crystal  case  functional  remark  ¹⁷O isotropic hfcc [MHz]  smallest-magnitude principal value of the ¹⁷O hyperfine tensor [MHz]  principal ¹⁷O HFCC (middle in magnitude) [MHz]  ¹⁷O HFC tensor principal value of greatest magnitude [MHz]
amorphous InGaZnO4  O atom (neighbours Ga at 1.87 Å (which has 4 O), Zn at 1.88 Å (4 O), Zn at 1.92 Å (3 O); 2.94 Å from the defect) at an O vacancy (charge +1; the missing O was bonded to 3 In and 1 Zn; nearest metals In at 1.8 Å, Zn at 1.9 Å, In at 2.5 Å, In at 2.6 Å and Ga at 3.5 Å)  r2SCAN  not checked against measurements; a learned potential made the glass; this form is never the stable one in HSE06  -51.1  -40.8  -40.9  -71.6